DFT results

B3LYP-D4/C-PCM predicts that the first intermediate in the aqueous cleavage of the Si-Si bond of SiH2(OH)-SiH2PH2 (a cluster model of phosphorus-doped silicon) by F⁻ (3 further explicit waters, etchant at 1 mol/L, associative path; at this point: adduct) has a Si-Si bond distance (bond to the leaving group) of 2.363 Å, a d(Si–F) of the new bond of 1.892 Å and an angle between the newly bound group and the leaving group at the reaction center of 84 degrees.

B3LYP-D4/C-PCM gives the second transition state in the aqueous cleavage of the Si-Si bond of Si(OH)3-SiH3 (a cluster model of silicon) by HF2⁻ with NH4⁺ (3 further explicit waters, etchant at 1 mol/L, its parts already together, associative path; at this point: Si-Si breaks) a Si-Si bond distance (bond to the leaving group) of 3.231 Å and an imag. freq. (abs. value) of 103 cm-1.

B3LYP-D4/C-PCM predicts that the first intermediate in the aqueous cleavage of the Si-Si bond of SiH2(SiH3)-SiH3 (a cluster model of silicon) by F⁻ (3 further explicit waters, etchant at 1 mol/L, associative path; at this point: adduct) has a Si-Si bond distance (bond to the leaving group) of 2.353 Å, a d(Si–F) of the new bond of 1.947 Å and an angle between the newly bound group and the leaving group at the reaction center of 84 degrees.

B3LYP-D4/C-PCM predicts that the second transition state in the aqueous cleavage of the Si-Si bond of Si(SiH3)(OH)2-SiH3 (a cluster model of silicon) by OH⁻ with N(CH3)4⁺ (3 further explicit waters, etchant at 1 mol/L, its parts already together, associative path; at this point: Si-Si breaks) has a Si-Si bond distance (bond to the leaving group) of 2.951 Å and an imag. freq. (abs. value) of 87 cm-1.

B3LYP-D4/C-PCM gives the fourth transition state in the aqueous oxidation of the Si-Si bond of SiF3-SiH3 (a cluster model of silicon) by HO2⁻ (3 further explicit waters, etchant at 1 mol/L, multistep oxidation; at this point: Si-O breaks) a Si-Si bond distance (bond to the leaving group) of 2.368 Å and an imag. freq. (abs. value) of 53 cm-1.

B3LYP-D4/C-PCM gives the first transition state in the aqueous oxidation of the Si-Si bond of Si(SiH3)F2-SiH3 (a cluster model of silicon) by H2SO5 (3 further explicit waters, etchant at 1 mol/L, its parts already together, multistep oxidation; at this point: Si-O forms and H transfer) a Si-Si bond distance (bond to the leaving group) of 2.362 Å, an imag. freq. (abs. value) of 311 cm-1, an internuclear distance of the nascent Si–O bond of 1.992 Å and an entering group–reaction centre–leaving group angle of 85 degrees.

B3LYP-D4/C-PCM predicts that the second intermediate in the aqueous cleavage of the Si-Si bond of Si(OH)F-Si on an edge of a ten-atom cage cut from silicon and capped with H, as on a (100) face (a cluster model of silicon) by HF (3 further explicit waters, etchant at 1 mol/L, associative path; at this point: with the bond broken and a new group on the center) has a Si-Si bond distance (bond to the leaving group) of 4.216 Å.

B3LYP-D4/C-PCM gives the intermediate in the aqueous oxidation of the Si-Si bond of Si(OH)-Si at a corner of a ten-atom cage cut from silicon and capped with H, as on a (111) face (a cluster model of silicon) by peracetic acid (3 further explicit waters, etchant at 1 mol/L, multistep oxidation; at this point: adduct) a Si-Si bond distance (bond to the leaving group) of 2.482 Å.

B3LYP-D4/C-PCM gives the intermediate in the aqueous cleavage of the Si-Si bond of Si(SiH3)(OH)2-SiH3 (a cluster model of silicon) by water (3 further explicit waters, in pure water, direct path with no adduct; at this point: with the bond broken and a new group on the center) a Si-Si bond distance (bond to the leaving group) of 4.114 Å.

B3LYP-D4/C-PCM predicts that the second intermediate in the aqueous cleavage of the Si-Si bond of SiH(OSiH3)2-SiH3 (a cluster model of silicon's native oxide) by HF (3 further explicit waters, etchant at 1 mol/L, associative path; at this point: with the bond broken and a new group on the center) has a Si-Si bond distance (bond to the leaving group) of 4.072 Å, a d(Si–F) of the new bond of 1.615 Å and an angle between the newly bound group and the leaving group at the reaction center of 171 degrees.

B3LYP-D4/C-PCM gives the first transition state in the aqueous oxidation of the Si-Si bond of Si(SiH3)F2-SiH3 (a cluster model of silicon) by H2O2 with HCl (3 further explicit waters, etchant at 1 mol/L, its parts already together, multistep oxidation; at this point: Si-O forms and H transfer) a Si-Si bond distance (bond to the leaving group) of 2.360 Å, an imag. freq. (abs. value) of 377 cm-1, an internuclear distance of the nascent Si–O bond of 1.939 Å and an entering group–reaction centre–leaving group angle of 87 degrees.

B3LYP-D4/C-PCM predicts that the first transition state in the aqueous cleavage of the Si-Si bond of SiH2-SiH2 in the ring SiH2(SiH2)3 (a cluster model of amorphous silicon) by water (3 further explicit waters, in pure water, direct path with no adduct; at this point: Si-O forms, Si-Si breaks and H transfer) has a Si-Si bond distance (bond to the leaving group) of 3.582 Å, an imag. freq. (abs. value) of 42 cm-1, an internuclear distance of the nascent Si–O bond of 1.757 Å and an entering group–reaction centre–leaving group angle of 174 degrees.

B3LYP-D4/C-PCM gives the second intermediate in the aqueous cleavage of the Si-Si bond of SiH(OSiH3)2-SiH3 (a cluster model of silicon's native oxide) by water (3 further explicit waters, in pure water, associative path; at this point: with the bond broken and a new group on the center) a Si-Si bond distance (bond to the leaving group) of 4.134 Å.

B3LYP-D4/C-PCM predicts that the second intermediate in the aqueous cleavage of the Si-Si bond of SiF3-SiH3 (a cluster model of silicon) by OH⁻ (3 further explicit waters, etchant at 1 mol/L, associative path; at this point: adduct) has a Si-Si bond distance (bond to the leaving group) of 2.348 Å, a d(Si–O) of the new bond of 1.684 Å and an angle between the newly bound group and the leaving group at the reaction center of 124 degrees.

B3LYP-D4/C-PCM gives the third transition state in the aqueous cleavage of the Si-Si bond of SiH2(OH)-Si(GeH3)3 (a cluster model of SiGe) by HF (3 further explicit waters, etchant at 1 mol/L, associative path; at this point: 2 H transfers) a Si-Si bond distance (bond to the leaving group) of 4.011 Å and an imag. freq. (abs. value) of 841 cm-1.

B3LYP-D4/C-PCM gives the first transition state in the aqueous oxidation of the Si-Si bond of SiH2(OH)-SiH3 (a cluster model of silicon) by H2O2 (3 further explicit waters, etchant at 1 mol/L, multistep oxidation; at this point: Si-O forms and 2 H transfers) a Si-Si bond distance (bond to the leaving group) of 2.355 Å, an imag. freq. (abs. value) of 389 cm-1, an internuclear distance of the nascent Si–O bond of 1.920 Å and an entering group–reaction centre–leaving group angle of 94 degrees.